Simulation summary

CdSiF6 (R-3, #148); HSE06 (remark: doubtful: it includes the strain energy of another functional's geometry); heat of formation -2.98 eV atom⁻¹